Simulation summary

W5GeSi4 [P4/mmm] by HSE06 (remark: doubtful) → N(E) within ~0.2 eV of E_F 0.730 states/eV per atom
Sn2Pb5Si [R3m] by SCAN+rVV10 (remark: doubtful: it includes the strain energy of another functional's geometry) → ΔH_f 0.2 eV per atom
CuSnBi [F-43m], at p = 3 GPa by PBEsol (remark: without LO-TO splitting) → highest optical phonon frequency at Γ 125 cm-1
scheelite SrWO4 [I41/a], -0.8% uniaxial strain along [110] by PBEsol → atomic volume 14 Å^3/atom